Task: estimate the DFT-PBEsol result for a neutral Ta-on-W antisite defect (Ta_W) in WNbTa2C3 (R3m, #160) (28-atom simulation cell, with respect to the elemental phases).
Answer: formation energy -0.97 eV

Q: What does rVV10 give for a neutral vacant Bi site (Va_Bi) (site 2 of 5) in Bi5SbSe2Te7 (P1, #1) (30-atom simulation cell, with respect to the elemental phases)?
A: The formation energy is 2.17 eV.

Q: What does r2SCAN+SOC give for a neutral Cu-on-Zn antisite (site 1 of 3) in MgLa2Cu3Zn4 (P-4m2) (40-atom cell, from the pure elements) (remark: doubtful: it includes the strain energy of another functional's geometry)?
A: The formation energy is 0.39 eV.

Q: What does DFT-r2SCAN give for a neutral Y vacancy in YTlSeTe (R3m) (28-atom cell, from the pure elements)?
A: The formation energy is 7.21 eV.